| Crystal | Symmetry | Case | Method | Remark | A_iso(⁶⁹Ga) [MHz] | Ga-69 dipolar hyperfine constant A_dip (A∥ = A_iso + 2A_dip) [MHz] |
|---|---|---|---|---|---|---|
| zinc blende GaP | F-43m | complex of substitutional Zn on the Ga site and substitutional O on the P site, charge -1, spin 1/2, about Cs symmetry, nucleus: Ga with 3 P at 2.38 to 2.39 Å, with the most spin | PBEsol on HSE06 geometries | this charge is never the stable one; the isotropic part lacks core polarization | 1651 | 59.1 |
| beta-Ga2O3 | C2/m | Mo on Ga's site, charge 0, spin 3/2, on the Ga site with 6 O at a mean 2.00 Å, about Cs symmetry, nucleus: Ga with 4 O at 1.83 to 1.86 Å, 3.33 Å from the atom with the most spin | DD-PBE0 on HSE06 geometries | the isotropic part lacks core polarization | 14.8 | 0.77 |
| ZB GaAs | - | complex of a H interstitial defect and substitutional Se on the As site, charge +1, spin 1/2, about C3v symmetry, nucleus: Ga with 4 As at 2.44 to 2.45 Å, 5.86 Å from the atom with the most spin, mean of 3 alike | PBEsol on HSE06 geometries | this charge is never the stable one; the isotropic part lacks core polarization | 36.8 | 2.10 |
| alpha-GaN | - | complex of substitutional Si on the Ga site and substitutional Fe on the Ga site, charge +1, spin 5/2, about C1 symmetry, nucleus: Ga with 4 N at 1.94 to 1.96 Å, 3.18 Å from the atom with the most spin | DD-PBE0 on HSE06 geometries | the isotropic part lacks core polarization | 6.69 | 1.13 |
| InGaZnO4 | P2/m | vanadium (V, which isn't a vacancy) on Ga's site, Ga and Zn ordered in rows, charge 0, spin 1, about Cs symmetry, nucleus: Ga with 5 O at 1.87 to 2.15 Å, 3.09 Å from the atom with the most spin | r2SCAN on HSE06 geometries | the isotropic part lacks core polarization; in a test radical the isotropic part was over 25% off the all-electron value | 75.2 | 1.17 |